Task: estimate the rev-vdW-DF2 result for the band of the bend of OH bonded to Si (mixed with the Si-O stretch of OH bonded to Si; the lower in wavenumber of 2 such; one mode per cell) at the reacting site before the step O-H* + HfBr4 → O-HfBr3* + HBr on hydroxylated (101) face of α-cristobalite SiO$_{2}$ with 4.9 OH nm⁻² present as single silanols (1.6 nm² cell) (remark: not checked against measurements).
Answer: surface-normal component of the infrared intensity per cell 200 km/mol

Q: What does DFT (PBEsol) give for tetragonal ZrO$_{2}$ (P42/nmc) whose O sites are 3.12% vacant, uncompensated (stress-free, Zr32O62 cell) (remark: the same calculation in r2SCAN+rVV10 missed its lab check)?
A: The mean strain-clamped static permittivity, electronic plus ionic is 51.6, the minimum principal static dielectric constant (clamped, constant strain) is 20.1, the intermediate principal component of the static permittivity tensor (clamped) is 65.5 and the highest principal component of the static clamped-strain permittivity is 69.3.